Calculated properties

HSE06 predicts that Nb substituting for Zr in Zr2Rh2Au (space group P4/mbm) (1 in 12) has a DOS within ~0.4 eV of E_F of 0.488 states/eV per atom.
r²SCAN+SOC gives a neutral vacant C site (next to 5 Ta and 1 Ti) in tetragonal VTiTa3C5 (space group I4mm) (relative to the pure elements, supercell of 50 atoms) an E_f of 0.6 eV.
r²SCAN+D3(BJ)+SOC predicts that a Ge substitutional on Si (5-fold site) in tetragonal IrYSi3 (space group I4mm) (substituted fraction x = 1/15) has a DOS within ~0.4 eV of E_F of 0.261 states/eV per atom.
PET-OMat-S+D3(BJ) (machine-learned potential) predicts that a neutral vacant Na site in monoclinic Ga2Na2SSe3 (space group C2) (relative to the pure elements, supercell of 48 atoms) has an E_f of 2.2 eV.
PBEsol gives monoclinic Ni2Pt4GeSi2 (space group Pm) a DOS within ~0.4 eV of E_F of 0.281 states/eV per atom.
PBEsol predicts that tetragonal MgCaBa6(1 0 0) (space group I4/mmm) (9.5 Å slab) has a surface energy per unit area of 0.4 J/m^2.
r²SCAN predicts that Ti substituting for W (site 3 of 4) in Ta2W3 (space group P4/mmm) (1 in 24) has a ΔE_sub of 0.2 eV.
HSE06 predicts that a Se substitutional on S in trigonal Ag3FrS2 (space group P-3m1) (substituted fraction x = 1/12) has a calculated widest band gap in the vicinity of the Fermi level of 3.014 eV and a calculated E_LUMO − E_HOMO of 3.014 eV.
r²SCAN predicts that a Sn substitutional on Ga in trigonal Ga6Nb10C (space group P-31m) (substituted fraction x = 1/12) has a DOS within ~0.4 eV of E_F of 0.487 states/eV per atom.
PBEsol predicts that Ta substituting for W in WFe2Ni (space group I-4m2) (1 in 8) has a DOS within ~0.4 eV of E_F of 0.939 states/eV per atom, a spin polarization near E_F of -12.34 %, a total spin magnetic moment of the cell of 21.36 Bohr magnetons and a highest spin moment of any atom of 1.782 Bohr magnetons.
DD-r²SCANH predicts that a Ga substitutional on Ge in CdGeO3 perovskite (substituted fraction x = 1/8) (remark: doubtful: the moment doesn't fit the electron count, so bands are partly filled on this k-mesh) has a calculated widest band gap in the vicinity of the Fermi level of 3.267 eV, a calculated E_LUMO − E_HOMO of 0.000 eV, a total spin magnetic moment of the cell of 0.750 Bohr magnetons and a highest spin moment of any atom of 0.095 Bohr magnetons.
HSEsol predicts that a thin (11-20)-oriented layer of GaTi2N (thickness t ≈ 9 Å (ordered-cell indices), Fe substitution at the outermost Ti sites) (remark: doubtful: this k-mesh is coarse for a metal) has a vacuum work function of 4.3 eV.
r²SCAN+D4 predicts that orthorhombic Ca2BN2F(0 0 1) (space group Pnma) (14.9 Å slab) has an electron affinity of 1.8 eV.
HSE03 gives neutral antisite Ga on the Sc sublattice in trigonal Ga2Ni2ScLa (space group P-3m1) (24-site supercell) a DOS within ~0.4 eV of E_F of 0.564 states/eV per atom.
r²SCAN gives cubic HfCdF6(0 0 1) (space group Fm-3m) (12.6 Å slab) an ionization energy of 10.0 eV.
TASK gives the (110) surface of Y3Zn2Ga (space group P4/mmm) (9.9 Å film) a vacuum work function of 3.3 eV.